DFT results

We ran HSE06 ΔSCF on r2SCAN+rVV10 geometries on a C atom (in a molecule with no bond to the surface; bonded to 3 H and O) of intact adsorbed Hf(MeCp)2Me(OMe) on amorphous SiO2 with 4.1 OH per nm² (coverage 0.69 per nm²) (remark: not checked against measurements; one small patch, and a learned potential made the glass; the surface is metastable, as it has a lower form) and found that its core-level C 1s binding-energy shift (relative to C bonded to 3 H and O in gaseous Hf(MeCp)2Me(OMe)) is 0.12 eV.
When a C atom (bonded to O and Ru, and to 3 Ru of the surface; one of 2 alike) of intact adsorbed RuCpEt(CO)2 on (2×2)-O/Ru(0001) (0.25 ML, hcp hollow) (coverage 0.99 per nm²) is calculated with r2SCAN ΔSCF on r2SCAN+rVV10 geometries (remark: not checked against measurements; at best metastable, as a reacted form is lower), the core-level C 1s binding-energy shift (relative to C bonded to O and Ru in gaseous RuCpEt(CO)2, after adding the adsorbate-free surface's work function) is -2.01 eV, the initial-state part of the C 1s shift (relative to C bonded to O and Ru in gaseous RuCpEt(CO)2, after adding the adsorbate-free surface's work function) is 1.17 eV and the final-state (screening) part of the C 1s shift (relative to C bonded to O and Ru in gaseous RuCpEt(CO)2, after adding the adsorbate-free surface's work function) is -3.18 eV.
When a C atom (in C2H3O2; bonded to 3 H and C) of reacted acetic acid (split into C2H3O2 (on Hf) and H (on O)) on HfO2 (amorphous, 6.7 surface F per nm²) (coverage 0.84 per nm²) is calculated with HSE06 ΔSCF on r2SCAN+rVV10 geometries (remark: not checked against measurements; one small patch, and a learned potential made the glass; the surface is metastable, as it has a lower form; other products may be lower), the C 1s binding energy shift relative to C bonded to 3 H and C in gas-phase AcOH is -0.45 eV.
We ran HSE06 ΔSCF on r2SCAN+rVV10 geometries on a C atom (in C12H33HfN4; bonded to 3 H and C; 1.1 Å above the adsorbate-free surface's top heavy atom) of reacted Hf(NEtMe)4 (turned into C12H33HfN4 (with H from the slab, on O)) on amorphous Al2O3 surface with OH at an areal density of 7.2 nm⁻² (coverage 0.45 per nm²) (remark: not checked against measurements; one small patch, and a learned potential made the glass; the surface is metastable, as it has a lower form; other products may be lower) and found that its ΔBE(C 1s) vs. C bonded to 3 H and 1 C in Hf(NEtMe)4(g) is 0.37 eV.
When a C atom (in C4H10AlO; bonded to 3 H and Al) of reacted AlMe2(OiPr) (split into C4H10AlO (on Ir and O) and CH3 (on O)) on Ir(111) slab with a p(2×2) array of O adatoms in threefold fcc positions (¼ monolayer) (coverage 0.98 per nm²) is calculated with RPBE ΔSCF on r2SCAN+rVV10 geometries (remark: not checked against measurements; other products may be lower), the ΔE_B(C 1s) relative to C bonded to 3 H and Al in AlMe2(OiPr)(g), after adding the adsorbate-free surface's work function Φ is -0.93 eV.
When a C atom (in C5H3F6O2; bonded to 3 F and C; one of 2 alike) of reacted hexafluoroacetylacetone (enol) (turned into C5H3F6O2 (with H from the slab, on Si)) on H-covered Si(100)-p(2×1) with all dimers doubly occupied (one H per dimer Si) (coverage 0.85 per nm²) is calculated with PBEsol ΔSCF on r2SCAN+rVV10 geometries (remark: not checked against measurements; other products may be lower), the C 1s core-level shift (CLS) referenced to C in gas-phase hfacH bound to 3 F and C with bond lengths to heavy atoms of 1.34, 1.34, 1.34 and 1.52 Å is -2.11 eV.
We ran HSE06 ΔSCF on r2SCAN+rVV10 geometries on a C atom (in C4H11NSi; bonded to 3 H and N; C-N 1.50 Å) of reacted SiMe3(NMe2) (split into C4H11NSi (on N and Si), H (on N) and CH3 (on Si)) on bare β-Si3N4 (0001) surface (coverage 0.67 per nm²) (remark: not checked against measurements; the surface is metastable, as it has a lower form; other products may be lower) and found that its C 1s CLS (reference: C bonded to 3 H and 1 N in gaseous TMSDMA) is 1.44 eV.
When a C atom (in C6H19N2Si, which has no bond to the surface; bonded to 3 H and N; C-N 1.49 Å; one of 3 alike) of reacted SiMe2(NMe2)2 (turned into C6H19N2Si (with H from the slab, with no bond to the surface)) on TiN(111) with a complete O monolayer at the would-be N positions and 1/3 ML of H bound to O (coverage 1.08 per nm²) is calculated with PBEsol ΔSCF on r2SCAN+rVV10 geometries (remark: not checked against measurements; an idealized termination; other products may be lower; the hole is probably overscreened in this small cell; a charge-transfer final state, so the main line may lie higher), the C 1s CLS (reference: C bonded to 3 H and N in gaseous BDMADMS, adsorbate-free surface WF added) is -0.11 eV.
We ran RPBE ΔSCF on r2SCAN+rVV10 geometries on a C atom (bonded to O and 2 C; one of 2 alike) of intact adsorbed acetylacetone (enol) on bare Cu(111) slab (coverage 1.14 per nm²) (remark: not checked against measurements) and found that its core-level C 1s binding-energy shift (relative to C bonded to O and 2 C in gaseous Hacac, 1.25, 1.43 and 1.50 Å from its heavy neighbours, after adding the adsorbate-free surface's work function) is -2.32 eV.
When a C atom (in C2H5; bonded to 2 H and C, and to In of the surface) of reacted ZnEt2 (split into C2H5Zn (on O) and C2H5 (on In)) on clean surface of InGaZnO4 in the amorphous phase (coverage 0.86 per nm²) is calculated with HSE06 ΔSCF on r2SCAN+rVV10 geometries (remark: not checked against measurements; one small patch, and a learned potential made the glass; other products may be lower), the core-level C 1s binding-energy shift (relative to C bonded to 2 H, C and Zn in gaseous ZnEt2) is 0.43 eV.
When a C atom (in C4H10AlO; bonded to 3 H and C; one of 2 alike) of reacted AlMe2(OiPr) (split into C4H10AlO (on Mo and O) and CH3 (on Mo)) on (110) surface of molybdenum with a 2×1 superstructure of oxygen in threefold hollows at half-monolayer coverage (coverage 0.89 per nm²) is calculated with r2SCAN ΔSCF on r2SCAN+rVV10 geometries (remark: not checked against measurements; other products may be lower; the hole is probably overscreened in this small cell), the core-level C 1s binding-energy shift (relative to C bonded to 3 H and C in gaseous AlMe2(OiPr), after adding the adsorbate-free surface's work function) is -0.07 eV and the final-state (screening) part of the C 1s shift (relative to C bonded to 3 H and C in gaseous AlMe2(OiPr), after adding the adsorbate-free surface's work function) is -1.50 eV.